[r2SCAN] Li2Ga2Al (R-3m): ρ = 3.75 g/cm³, energy of cohesion = 2.69 eV/atom, density of states at the Fermi level = 0.27 per eV per atom
[r²SCAN+rVV10 with independent particles and HSE06's gap, at long wavelengths] Cs2Ni3S4 (No. 69): IPA birefringence Δn(0) in the static limit = 0.177, n(0) (IPA) = 2.38